r2SCAN run on HfV2WO10 [P4] finished: cell length c = 3.996 angstrom, average nearest-neighbor distance = 1.752 angstrom, maximum first-shell W–neighbour separation r_max = 1.908 angstrom
PBEsol run on double perovskite strontium aluminum tantalate, +2% uniaxial strain along [110] (remark: doubtful: two programs disagree under PBEsol) finished: Im(ñ) at 193 nm = 0.578